Calculated properties

PBE gives La3Cu3Sb4 (space group I-43d) a V/N of 24 Å^3/atom.
r2SCAN+rVV10 predicts that Mo4La3O16F (space group P-1) has a mass density of 4.90 g/cm³, a decomposition energy (negative if stable) of 11 meV per atom and a cohesive energy of 6.31 eV per atom.
r2SCAN+rVV10 gives CsNiCl3-type FeRbBr3 a V/N of 29 Å^3/atom.
HSE06 predicts that LuNaO2 (space group Fd-3m) has a theoretical minimum vertical gap between the valence and conduction bands of 5.72 eV.
DD-RSH-CAM with spin-orbit coupling predicts that PbRbBr3 (space group Cmcm) has a theoretical smallest vertical gap relative to the band gap Eg, both from DD-RSH-CAM of 0.10 eV.
r2SCAN+U predicts that VHgF4 (space group C2/m) (remark: the magnetic order is undecided) has a largest site-resolved magnetic moment of 1.48 μB, a saturation magnetisation μ_0M_s of 0.11 T and a ferromagnetic stabilization energy relative to the lowest competing magnetic order of 0.0 meV per magnetic atom.
r2SCAN gives Sr4MnTe5 (space group R-3m) a magnetic moment of 0.0 μ_B/atom.
evGW0 from r2SCAN predicts that Hf2K2O5 (space group Pnna) has a smallest direct gap from eigenvalue self-consistent GW0 of 7.14 eV.
r2SCAN+rVV10 gives Cd2MnI6 (space group P-31m) a V/N of 35 Å^3/atom.
optB86b-vdW gives HSi2O3Cl (space group R3) a V/N of 17 Å^3/atom.
r2SCAN+U gives CoLiAsO4 (space group Pnma) a largest site-resolved magnetic moment of 2.62 μB, a saturation magnetisation μ_0M_s of 0.00 T and a ferromagnetic stabilization energy relative to the lowest competing magnetic order of -12 meV per magnetic atom.
HSE06, on r2SCAN's cells predicts that AuCs3Cl2 (space group P4/mmm) has a pressure coefficient of the HSE06 band gap of 28.7 meV per GPa.